At the r2SCAN with HSE06's shift level, a-Si0.59Ge0.28P0.13O2.06 (remark: a learned potential made the glass) shows a calculated E_g (Tauc) of 6.00 eV and a refractive index (633 nm) of 1.508.
At the r²SCAN level, a-Zn0.54Si0.3Ga0.16O1.38 (remark: a learned potential made the glass) shows a static relative permittivity ε_r of 9.21.
At the r²SCAN level, a-Ta₀.₆₂Al₀.₂₇Ba₀.₁₁Ox (remark: a learned potential made the glass) shows a static relative permittivity ε_r of 13.6.
At the r2SCAN with HSE06's shift level, a-Al0.6Hf0.28Sr0.12O1.58 (remark: a learned potential made the glass) shows a calculated E_g (Tauc) of 5.73 eV and a refractive index (633 nm) of 1.808.
At the r2SCAN with HSE06's shift level, a-S0.49Sb0.27Ge0.12Se0.12 (remark: a learned potential made the glass) shows a refractive index (1550 nm) of 2.594.
According to r2SCAN with HSE06's shift, a-Hf0.73La0.21Ti0.06O1.9 (remark: a learned potential made the glass) has a calculated E_g (Tauc) of 4.84 eV and a refractive index (633 nm) of 2.081.
At the r2SCAN with HSE06's shift level, a-Zr0.53Nb0.47O2.23 (remark: a learned potential made the glass) shows a calculated E_g (Tauc) of 4.26 eV and a refractive index (633 nm) of 2.236.
At the r²SCAN level, amorphous Al55Mg31Si14 oxide (remark: a learned potential made the glass) shows an energy of formation of -3.023 eV/atom.